orthorhombic Ag2SrGeS4 (I222, no. 23)
functional: LDA
calculated smallest direct gap: 0.752 eV

monoclinic TaOI2 (C2/m, no. 12)
functional: rVV10
calculated smallest direct gap: 0.932 eV